Q: What does HSE give for the Al(In) defect (site 3 of 5) in In5Ga3P4As4 in P3m1, no. 156 (on 1 of 15 sublattice sites) (remark: doubtful: it includes the strain energy of another functional's geometry)?
A: The energy of substitution is -0.70 eV.

Task: estimate the LDA result for Li substituting for Cu in Cu2ZnSnSe4 in I-42m (1 in 10).
Answer: calculated HOMO-LUMO gap 0.000 eV

Q: What does GGA-PBEsol give for La9InAl2 in P4/mmm, no. 123?
A: The density of states within about 0.4 eV of the Fermi energy is 1.179 states/eV per atom.

Q: What does GGA-PBEsol give for the Ga(Cu) defect in L11 PtCu (on 1 of 16 sublattice sites)?
A: The density of states within about 0.4 eV of the Fermi energy is 0.509 states/eV per atom.